PBEsol on HSE06 geometries run on monoclinic zirconia, Cl dopant on an O site adjacent to an O vacancy (Cl_O–V_O), charge -2, spin 1/2, on the O site with 4 Zr at a mean 2.21 Å and the O site with 3 Zr at a mean 2.09 Å, about C1 symmetry, nucleus: Zr with 7 O at 2.05 to 2.40 Å, 5.65 Å from the atom with the most spin (remark: hardly checked against measurements for such a metal; the orbital term is left out, and may be large; the isotropic part lacks core polarization) finished: ⁹¹Zr anisotropic hyperfine coupling constant b (A∥ = a + 2b) = 0.36 MHz
r²SCAN run on amorphous InGaZnO4 of low density (5.53 g/cm³), In atom (bonded to 5 O; 3.17 Å from the defect) at interstitial H (charge -1; as H on metal; nearest metals Zn at 1.6 Å, Ga at 2.0 Å, Zn at 3.0 Å, Zn at 3.1 Å and In at 3.2 Å) (remark: such values missed their lab check, which had only other elements; a learned potential made the glass; usually not the lowest form at this charge) finished: ¹¹⁵In quadrupolar coupling constant C_Q = 163 MHz, η_Q = 0.83
HSE06 on r2SCAN geometries run on non-crystalline In–Ga–Zn oxide with [In]:[Ga]:[Zn] = 3:1:2, Ga atom (neighbours O at 1.85, 1.89, 1.92, 2.06 and 2.30 Å; nearest metal Zn at 3.05 Å; 2.83 Å from the defect) at interstitial H (charge +1; as a hydroxyl; nearest metals Zn at 2.5 Å, In at 2.7 Å, Ga at 2.8 Å, Ga at 3.0 Å and In at 3.1 Å) (remark: such values missed their lab check; a learned potential made the glass; the structure isn't a minimum in HSE06) finished: C_Q(⁷¹Ga) = -27.6 MHz, η_Q = 0.64
harmonic transition-state theory on optB88-vdW//rev-vdW-DF2 run on the reaction MoO(C2H5)Cl3* → MoO(C2H4)Cl3* + H* on Mo(110) (remark: the same calculation in rev-vdW-DF2 missed its lab check on barriers; only an estimate, as no saddle converged) finished: log10 of the forward rate constant in s⁻¹ at 200 °C = 12.6, log10 of the forward rate constant in s⁻¹ at 300 °C = 12.6, log10 of the forward rate constant in s⁻¹ at 400 °C = 12.6, log₁₀(k_−1/s⁻¹), reverse step, per site with θ = 1 for each reacting adsorbate, T = 300 °C = 4.8
r2SCAN molecular dynamics run on aluminum nitride (AlN) (P63mc), Al primary knock-on atom (PKA), 192-atom wurtzite supercell at 0 K, primary knock-on atom bound to 4 N, driven away from one of them approx. 3° off that bond line, 67° from aiming at a bonded neighbour, inclined 72° to the c axis, launch line offset 1.3 Å from the Al atom 4.2 Å ahead (remark: not checked against measurements) finished: stored energy of the relaxed damage for a recoil energy of 29.7 eV = 11.58 eV
PBEsol run on molybdenum disilicide (MoSi2), step running along the [3-31] direction on the (110) facet, C11b structure, unreconstructed, one layer high, from the vicinal (4 3 -3) surface with terraces 7.9 Å wide finished: step relaxation energy per period (unrelaxed minus relaxed) = 276 meV, excess broken bonds over the flat terrace per repeat unit of the step edge (bond length ≤ 3.13 Å) = 6, periodicity L along the step direction = 7.82 Å, h_step = 2.26 Å
r2SCAN+rVV10 run on amorphous SiO2 of ordinary density, built by bond switching, one triplet O2 molecule, at one cell's bottleneck, in a ring of 7 Si and 7 O atoms, centred 2.46 Å from the nearest atom of the undisturbed glass, closest contact O to O 2.52 Å, at the transition state (remark: the glass is a bond-switching model; the search can miss sites where the gas takes an electron or reacts) finished: net charge of the molecule from Bader analysis = -0.04 e, ratio of the molecule's spin magnetic moment to its gas-phase value = 0.98, molecular bond length = 1.225 Å, maximum displacement d_max of any glass atom = 0.19 Å, glass strain energy = 0.16 eV
transition-state theory on RPBE//r2SCAN+rVV10 run on clean silicon (001) 2×1 surface under an equibiaxial in-plane strain of +3.0%, reaction As (adatom) + Si (top layer) → As (top layer) + Si (adatom) (an adatom's exchange into the top layer), 2.51 nm² supercell (remark: not checked against measurements; a bare dimer is flat rather than buckled in some state; a structure isn't fully relaxed; its electronic state is in doubt; on this stretched face a flat dimer may be lower) finished: lg(k/s⁻¹) at 400 °C = 4.3, lg(k/s⁻¹) at 600 °C = 6.4, lg(k/s⁻¹) at 800 °C = 7.6, lg(k/s⁻¹) at 1000 °C = 8.5
binary-encounter-Bethe (BEB) theory on Hartree-Fock orbitals with an ωB97M-V threshold run on gaseous ZrCpF2, name: (cyclopentadienyl)difluorozirconium (remark: not checked against measurements; Hartree-Fock's electronic state may differ from DFT's) finished: total EI cross section (50 eV) = 14.4 Å², total EI cross section (70 eV) = 15.7 Å², total EI cross section (100 eV) = 15.7 Å², total EI cross section (200 eV) = 13.0 Å², total EI cross section (500 eV) = 7.95 Å², total EI cross section (1000 eV) = 4.91 Å²
ωB97M-V//r2SCAN+rVV10 run on clean monoclinic HfO2(001) substrate after O3 adsorption, coverage 0.95 per nm², reacted: split into O2 (on Hf) and O (on Hf and O), 1 O-O bond opened (remark: the surface is metastable, as it has a lower form; other products may be lower) finished: adsorption energy of the reacted state relative to the gas-phase molecule (negative if exothermic) = -1.43 eV
r2SCAN+rVV10 run on phosphosilicate glass (PSG) with P:Si = 1:8 (Si32P4O74 model), one Kr atom, site of lowest insertion energy in one supercell, nearest atom of the unperturbed glass 3.26 Å from its center, tightest contact Kr–O 3.29 Å, thermal motion neglected (remark: the glass is a bond-switching model) finished: Bader effective charge of krypton = 0.01 e, maximum displacement d_max of any glass atom = 0.05 Å, glass strain energy = 0.01 eV
B2GP-PLYP-D3(BJ)//ωB97X-D3(BJ) run on the gas-phase dissociative ionization e⁻ + TaClBr2 → TaClBr⁺ + Br + 2 e⁻ (remark: not checked against measurements; a ground state's spin is unsure) finished: thermodynamic threshold (T = 0 K) = 11.74 eV